| Formula | Symmetry | Case | Functional | Remark | Result |
|---|---|---|---|---|---|
| HfZr4Se7Te3 | P3m1 | neutral Zr vacancy (site 4 of 4), 45-atom cell | r2SCAN+D3(BJ)+SOC | - | DOS within ~0.4 eV of EF 0.322 states/eV per atom |
| RaGaAs | P3m1 | (11-20) surface, 13.1 Å film | HISS | - | ionization potential (IP) 3.10 eV |
| RuIr6Ga | P4/mmm | neutral Ru vacancy, 32-atom cell, from the pure elements | MS1 | doubtful: it includes the strain energy of another functional's geometry | energy of formation 3.27 eV |
| SiO2 (silica) | C2/m | As atom occupying a Si lattice site (site 1 of 3), 1 in 12 | hybrid DFT (HSE06) | - | a 10.28 Å; b lattice parameter 15.14 Å; lattice parameter c 8.954 Å; ⟨d⟩ from the doped site to its 4 NNs 1.792 Å; per-atom volume change ΔV/V0 -1.210 % |
| Ga4AlP2Sb3 | R3m | Cd atom occupying a Ga lattice site (site 3 of 4), 1 in 16 | hybrid DFT (HSE06) | - | ΔE_sub 0.41 eV |
| In4Al3N7 | I-4m2 | - | PET-OMat-S (machine-learned potential) | - | C44 102.8 GPa; Voigt-Reuss-Hill Poisson ratio ν_VRH 0.275; theoretical Vickers hardness (Hv, empirical model) 11.70 GPa |
| CePd2In(10-10) surface | P6_3/mmc | 4.0 Å film | DFT (r2SCAN) | doubtful: it includes the strain energy of another functional's geometry | surface energy 1.35 J/m² |
| AgGa6 | P4/mmm | - | r2SCAN+SOC | - | DOS within ~0.4 eV of EF 0.343 states/eV per atom |
| La2Mo2C3(010) surface | C2/m | 6.9 Å film | DFT (r2SCAN) | - | DOS within ~0.2 eV of EF 0.622 states/eV per atom |
| K4ZnSb2 | R-3m | - | r2SCAN+D3(BJ) | - | mean atomic volume 41.6 Å³/atom |
| Rh5Cu(110) surface | P4/mmm | 3.8 Å film | hybrid DFT (HSE06) | - | calculated electronic band gap 0.00 eV |
| Ga2Al2N3P | R3m | - | PET-OMat-S (machine-learned potential) | - | compression modulus 136 GPa |
| Ba6Ni5O15 | R32 | Se atom occupying a Ni lattice site (site 2 of 3), 1 in 5 | SCAN+rVV10 | doubtful: it includes the strain energy of another functional's geometry | ΔE_sub 0.42 eV |
| Rh2Co3Ni | P3m1 | - | PBEsol+SOC | - | magnetic moment per atom 1.02 Bohr magnetons per atom |
| L12 VPt3 | - | Ti atom occupying a vanadium lattice site, 1 in 8 | HSE12s | - | DOS within ~0.4 eV of EF 0.411 states/eV per atom; DOS spin polarization near EF 28.78 %; net magnetic moment of the simulation cell (spin only) 8.936 μ_B; largest on-site spin moment 1.964 μ_B |
| TaV3Pt4 | Fmm2 | - | hybrid DFT (HSE06) | - | mean atomic volume 14.5 Å³/atom |